First-principles data

## Co3Rb2S4 (Ibam)
r2SCAN meta-GGA results
energy above hull: 0.0 meV/atom
cohesive energy: 3.90 eV/atom
density: 3.85 g/cm³